Simulation summary

We ran GLLB-SC on Ti2BiNaO6 (space group P4mm) (at a pressure of 8 GPa) and found that its hole conductivity effective mass (directional harmonic mean) is 0.558 m0. When 2H delafossite CoAgO2 ((0001) biaxial strain, ε = +2.25%) is calculated with SevenNet-0 (machine-learned potential) (remark: without LO-TO splitting), the highest-frequency Γ mode without LO–TO splitting is 481 cm^-1. We ran vdW-DF-cx on Mo2S3Se (space group P3m1) (uniaxially strained by -2% along [0001]) and found that its volume is 18 Å³ per atom. When MgY2P2Br2 (space group R3m) is calculated with PBE, the hole conductivity effective mass (directional harmonic mean) is 1.780 m0.